CaY₂Te₃, (010) slab, thickness of about 9 Å, with substitution of the outermost Ca by Mg
functional: HSE06
density of electronic states g(E) within roughly 0.2 eV on either side of the Fermi level: 0.441 states/eV per atom

GeSi3C3Sn (space group Amm2), (010) surface, 13.8 Å film
functional: optPBE-vdW
remark: doubtful
density of electronic states g(E) within roughly 0.2 eV on either side of the Fermi level: 0.277 states/eV per atom

MnNi5 (space group Cmmm), (010) surface, 20.9 Å film
functional: HSE06
density of electronic states g(E) within roughly 0.2 eV on either side of the Fermi level: 0.238 states/eV per atom
spin polarisation near the Fermi level: -6.63 %
maximum local spin moment: 3.850 μ_B

CaLa5 (space group P4/mmm), (110) surface, 10.3 Å film
functional: HSEsol
density of electronic states g(E) within roughly 0.2 eV on either side of the Fermi level: 1.277 states/eV per atom

MgIr₂Sn₂ (11-20) (space group P-3m1), 8.9 Å thin film
functional: r2SCAN
density of electronic states g(E) within roughly 0.2 eV on either side of the Fermi level: 0.506 states/eV per atom

V8W (space group I4/mmm), (101) surface, 5.7 Å film
functional: PBEsol
density of electronic states g(E) within roughly 0.2 eV on either side of the Fermi level: 1.480 states/eV per atom

Ru5AuGa6 (space group Immm), (001) surface, 12.7 Å film
functional: r2SCAN
density of electronic states g(E) within roughly 0.2 eV on either side of the Fermi level: 0.609 states/eV per atom

TaZn₃ (0001) (space group P6₃/mmc), 6.7 Å thin film
functional: optB86b-vdW
density of electronic states g(E) within roughly 0.2 eV on either side of the Fermi level: 0.966 states/eV per atom

Sc₄Ir₃ (0001) (space group R-3m), 7.3 Å thin film
functional: HSE06
density of electronic states g(E) within roughly 0.2 eV on either side of the Fermi level: 0.521 states/eV per atom

Cu₃ZnAl₂ (001) (space group Imma), 18.8 Å thin film
functional: HSE06
density of electronic states g(E) within roughly 0.2 eV on either side of the Fermi level: 0.178 states/eV per atom

Ru₄NiSi₅ (100) (space group C2/m), 17.6 Å thin film
functional: LDA
density of electronic states g(E) within roughly 0.2 eV on either side of the Fermi level: 0.459 states/eV per atom

NiTeS (space group P3m1), two-dimensional (2D) nanosheet, N = 2 layers
functional: LDA
density of electronic states g(E) within roughly 0.2 eV on either side of the Fermi level: 0.502 states/eV per atom